Task: estimate the TASK result for hexagonal NbRhNi [P6_3/mmc, hexagonal].
Answer: average DOS within approximately ±0.2 eV of the Fermi level 0.493 states/eV per atom